Calculated properties

formula; space group; method; elastic constant C11 [GPa]; elastic constant C12 [GPa]; elastic constant C13 [GPa]; elastic constant C33 [GPa]; elastic constant C44 [GPa]; elastic constant C66 [GPa]
PtCuIn; P4/nmm, #129; DFT (r2SCAN); 161; 136; 119; 179; 19.8; 46.5